{"formula": "Pnma PbBr2(100) on P42/mnm MgTa2O6(100)", "xc": "r2SCAN+rVV10 with HSE06 band edges", "remark": "this method missed its lab check", "barrier height for electrons going from MgTa2O6 to PbBr2 [eV]": 0.27}
{"formula": "cubic PbS(110) deposited on cubic Y2O3(110)", "xc": "r2SCAN+rVV10 with HSE06 band edges", "remark": "this method missed its lab check", "barrier height for electrons going from Y2O3 to PbS [eV]": -3.06}
{"formula": "orthorhombic TlI(001) deposited on monoclinic V2O5(001)", "xc": "r2SCAN+rVV10 with HSE06 band edges", "barrier height for electrons going from V2O5 to TlI [eV]": 2.03}
{"formula": "cubic K2S(111) deposited on orthorhombic PbCl2(001)", "xc": "r2SCAN+rVV10 with HSE06 band edges", "remark": "this method missed its lab check", "barrier height for electrons going from PbCl2 to K2S [eV]": 1.11}
{"formula": "cubic SrCl2(111) deposited on cubic PbS(111)", "xc": "r2SCAN+rVV10 with HSE06 band edges", "remark": "this method missed its lab check", "barrier height for electrons going from PbS to SrCl2 [eV]": 2.42}
{"formula": "orthorhombic BiInO3(110) deposited on cubic Li3NbO4(100)", "xc": "r2SCAN+rVV10 with HSE06 band edges", "barrier height for electrons going from Li3NbO4 to BiInO3 [eV]": -0.55}
{"formula": "monoclinic Ga2Se3(010) deposited on cubic PbSe(110)", "xc": "r2SCAN+rVV10 with HSE06 band edges", "remark": "this method missed its lab check", "barrier height for electrons going from PbSe to Ga2Se3 [eV]": 1.68}
{"formula": "F-43m SiGe(110) on I4mm Pb2ZrTiO6(110) [perovskite (100)]", "xc": "r2SCAN+rVV10 with HSE06 band edges", "remark": "this method missed its lab check", "barrier height for electrons going from Pb2ZrTiO6 to SiGe [eV]": 0.54}
{"formula": "tetragonal PbBrF(001) deposited on hexagonal Si3N4(10-10)", "xc": "r2SCAN+rVV10 with HSE06 band edges", "barrier height for electrons going from Si3N4 to PbBrF [eV]": -3.93}
{"formula": "cubic Na2Se(111) deposited on cubic PbS(111)", "xc": "r2SCAN+rVV10 with HSE06 band edges", "remark": "this method missed its lab check", "barrier height for electrons going from PbS to Na2Se [eV]": 1.37}
{"formula": "cubic PbS(100) deposited on cubic HfO2(111)", "xc": "r2SCAN+rVV10 with HSE06 band edges", "remark": "this method missed its lab check", "barrier height for electrons going from HfO2 to PbS [eV]": -2.51}
{"formula": "cubic PbS(100) deposited on cubic AlP(110)", "xc": "r2SCAN+rVV10 with HSE06 band edges", "remark": "this method missed its lab check", "barrier height for electrons going from AlP to PbS [eV]": -0.96}
{"formula": "orthorhombic TlI(010) deposited on cubic Cs2PtCl6(110)", "xc": "r2SCAN+rVV10 with HSE06 band edges", "remark": "this method missed its lab check", "barrier height for electrons going from Cs2PtCl6 to TlI [eV]": 1.35}
{"formula": "rhombohedral Sb2TeSe2(0001) deposited on hexagonal CdSe(10-10)", "xc": "r2SCAN+rVV10 with HSE06 band edges", "remark": "this method missed its lab check", "barrier height for electrons going from CdSe to Sb2TeSe2 [eV]": -0.35}
{"formula": "cubic Bi12SiO20(100) deposited on cubic GaN(100)", "xc": "r2SCAN+rVV10 with HSE06 band edges", "barrier height for electrons going from GaN to Bi12SiO20 [eV]": 0.02}
{"formula": "tetragonal Cu2HgSiTe4(110) deposited on rhombohedral Sb2TeSe2(0001)", "xc": "r2SCAN+rVV10 with HSE06 band edges", "remark": "this method missed its lab check", "barrier height for electrons going from Sb2TeSe2 to Cu2HgSiTe4 [eV]": 0.62}
{"formula": "cubic Ge(110) deposited on cubic AlP(110)", "xc": "r2SCAN+rVV10 with dielectric-dependent hybrid r2SCAN band edges", "remark": "this method missed its lab check", "barrier height for electrons going from AlP to Ge [eV]": 0.02}
{"formula": "cubic CdS(100) deposited on tetragonal MgGeAs2(001)", "xc": "r2SCAN+rVV10 with dielectric-dependent hybrid r2SCAN band edges", "remark": "not checked against measurements", "barrier height for electrons going from MgGeAs2 to CdS [eV]": -0.18}
{"formula": "tetragonal SnO2(101) deposited on monoclinic Bi2O3(010)", "xc": "r2SCAN+rVV10 with HSE06 band edges", "remark": "this method missed its lab check", "barrier height for electrons going from Bi2O3 to SnO2 [eV]": -1.72}
{"formula": "Fm-3m MgSe(100) on P4/nmm BiOF(001)", "xc": "r2SCAN+rVV10 with HSE06 band edges", "remark": "this method missed its lab check", "barrier height for electrons going from BiOF to MgSe [eV]": 1.44}
{"formula": "I4mm Pb2ZrTiO6(100) [perovskite (110)] on R3m BaTiO3(11-20)", "xc": "r2SCAN+rVV10 with HSE06 band edges", "remark": "this method missed its lab check", "barrier height for electrons going from BaTiO3 to Pb2ZrTiO6 [eV]": 0.15}
{"formula": "tetragonal Bi2O2Se(112) deposited on orthorhombic AlInN2(110) [wurtzite (10-10)]", "xc": "r2SCAN+rVV10 with HSE06 band edges", "barrier height for electrons going from AlInN2 to Bi2O2Se [eV]": -1.32}
{"formula": "monoclinic SrBi2O4(100) deposited on trigonal SrMg2Bi2(0001)", "xc": "r2SCAN+rVV10 with HSE06 band edges", "remark": "this method missed its lab check", "barrier height for electrons going from SrMg2Bi2 to SrBi2O4 [eV]": -0.18}
{"formula": "hexagonal SrIn2P2(0001) deposited on hexagonal CaAgAs(10-10)", "xc": "r2SCAN+rVV10 with HSE06 band edges", "remark": "this method missed its lab check", "barrier height for electrons going from CaAgAs to SrIn2P2 [eV]": 0.36}